Simulation summary

compound	symmetry	case	theory	remark	result
FeCo2Pd	P4mm, tetragonal	-	WC	-	density of states within about 0.2 eV of the Fermi level 0.870 states/eV per atom; mean Fermi velocity 3.321 10⁵ m/s; spin polarisation near the Fermi level -61.36 %; largest spin moment on one atom 2.765 μB
Au7Cu3	C2, monoclinic	+1.5% biaxial strain in the (100) plane	PBE	doubtful: the k-mesh, or the interpolation on it, may be too coarse	density of states within about 0.2 eV of the Fermi level 0.338 states/eV per atom
Fe3CoB4	Pm, monoclinic	+2% uniaxial strain along [001], other dimensions held	r2SCAN	-	density of states within about 0.2 eV of the Fermi level 0.574 states/eV per atom; spin polarisation near the Fermi level -25.90 %; largest spin moment on one atom 2.148 μB; energy relative to the unstrained cell 3.701 meV/atom; uniaxial stress, positive in tension 7.464 GPa
CrRuCN	R3m, rhombohedral	-	PBE	-	density of states within about 0.2 eV of the Fermi level 0.826 states/eV per atom; mean Fermi velocity 1.625 10⁵ m/s; spin polarisation near the Fermi level 52.17 %; largest spin moment on one atom 1.957 μB
Ta2F	Fmmm, orthorhombic	-	r²SCAN+SOC	-	density of states within about 0.2 eV of the Fermi level 0.536 states/eV per atom; mean Fermi velocity 5.258 10⁵ m/s
ordered In0.75Ga0.25P	Pmmm, orthorhombic	at 4.5 GPa	PW91	doubtful	density of states within about 0.2 eV of the Fermi level 0.372 states/eV per atom
TaS2	-	sheet, +0.8% biaxial strain in its plane	PBE	-	density of states within about 0.2 eV of the Fermi level 0.771 states/eV per atom; energy relative to the unstrained cell 1.956 meV/atom; mean in-plane stress, positive in tension 1.220 N/m
ZrSnS2Se2	P-3m1, trigonal	on the lattice of ZrTiS2Se2	PBE+D3(BJ)	-	density of states within about 0.2 eV of the Fermi level 0.123 states/eV per atom
La2NiSiO6	P4/mmm	-	PBEsol	-	density of states within about 0.2 eV of the Fermi level 0.162 states/eV per atom; spin polarisation near the Fermi level -55.07 %
ReSTe	-	sheet	WC	-	density of states within about 0.2 eV of the Fermi level 0.779 states/eV per atom
V3Sb2	R-3m, rhombohedral	+1% biaxial strain in the (0001) plane	r2SCAN	-	density of states within about 0.2 eV of the Fermi level 0.816 states/eV per atom; energy relative to the unstrained cell 3.104 meV/atom; mean in-plane stress, positive in tension 2.728 GPa
ordered Zr0.2Hf0.8N	I4/m, tetragonal	-	r2SCAN	doubtful	density of states within about 0.2 eV of the Fermi level 0.297 states/eV per atom
Fe2SbPSe6	-	freestanding sheet	PBEsol	-	density of states within about 0.2 eV of the Fermi level 0.859 states/eV per atom; spin polarisation near the Fermi level -74.47 %; largest spin moment on one atom 0.750 μB
WMo3N4	P-3m1	+4.5% biaxial strain in the (0001) plane, other dimensions held	PBE	-	density of states within about 0.2 eV of the Fermi level 0.454 states/eV per atom; energy relative to the unstrained cell 90.18 meV/atom; mean in-plane stress, positive in tension 29.10 GPa
Th2Ag	I4/mcm, tetragonal	-	r²SCAN+SOC	doubtful	density of states within about 0.2 eV of the Fermi level 1.173 states/eV per atom
CoIrAl2	P4/mmm, tetragonal	-	r2SCAN	-	density of states within about 0.2 eV of the Fermi level 0.227 states/eV per atom; mean Fermi velocity 6.143 10⁵ m/s; spin polarisation near the Fermi level 39.95 %; largest spin moment on one atom 0.680 μB
ordered Ta0.5Nb0.5C	P4/mmm, tetragonal	-	r2SCAN	-	density of states within about 0.2 eV of the Fermi level 0.316 states/eV per atom; mean Fermi velocity 9.177 10⁵ m/s
MoReS4	-	freestanding sheet, +0.75% biaxial strain in its plane	PBE	-	density of states within about 0.2 eV of the Fermi level 0.583 states/eV per atom; energy relative to the unstrained cell 0.970 meV/atom; mean in-plane stress, positive in tension 0.581 N/m
AuCu2	P-3m1	-3% uniaxial strain along [0001]	MS2	-	density of states within about 0.2 eV of the Fermi level 0.287 states/eV per atom; mean Fermi velocity 10.55 10⁵ m/s; uniaxial stress, positive in tension -5.536 GPa
TaVC2	P4/mmm, tetragonal	-	r2SCAN	-	density of states within about 0.2 eV of the Fermi level 0.494 states/eV per atom; mean Fermi velocity 5.336 10⁵ m/s
ScAuGa	P63mc	+1.6% biaxial strain in the (0001) plane	LAK	-	density of states within about 0.2 eV of the Fermi level 0.596 states/eV per atom
AuAlSn2	P-3m1, trigonal	on the lattice of AuInSn2	WC	-	density of states within about 0.2 eV of the Fermi level 0.405 states/eV per atom; mean Fermi velocity 9.463 10⁵ m/s
ordered Sn0.25Si0.75	P3m1, trigonal	on the lattice of GeSi3	r2SCAN	-	density of states within about 0.2 eV of the Fermi level 0.071 states/eV per atom
Ni3Sn4	C2/m	-1% biaxial strain in the (100) plane	PBEsol	-	density of states within about 0.2 eV of the Fermi level 0.391 states/eV per atom; energy relative to the unstrained cell 2.211 meV/atom; mean in-plane stress, positive in tension -1.994 GPa
LaRu3Si2	P6/mmm, hexagonal	-2.4% biaxial strain in the (0001) plane	LAK	doubtful	density of states within about 0.2 eV of the Fermi level 0.844 states/eV per atom
fluorite-type cobalt disilicide	Fm-3m, cubic	+2% uniaxial strain along [111]	LDA (VWN)	-	density of states within about 0.2 eV of the Fermi level 0.359 states/eV per atom; mean Fermi velocity 7.175 10⁵ m/s
AlB2N2P	Imm2	-	PBE+D3(BJ)	-	density of states within about 0.2 eV of the Fermi level 0.091 states/eV per atom
ordered Sn0.2Si0.3Ge0.5	R3m, rhombohedral	-	RPBE	-	density of states within about 0.2 eV of the Fermi level 0.046 states/eV per atom
Ni2Pd4Ge2Si	Pm, monoclinic	-	PBEsol	-	density of states within about 0.2 eV of the Fermi level 0.252 states/eV per atom
Pb3GeSi6	R3m, rhombohedral	on the lattice of Sn3GeSi6	PBE	-	density of states within about 0.2 eV of the Fermi level 0.129 states/eV per atom
CdSe	P63/mmc	-	PBE	doubtful	density of states within about 0.2 eV of the Fermi level 0.018 states/eV per atom
Ag3Sb	P-6m2	-1% biaxial strain in the (0001) plane	LAK	doubtful	density of states within about 0.2 eV of the Fermi level 0.299 states/eV per atom; mean Fermi velocity 10.85 10⁵ m/s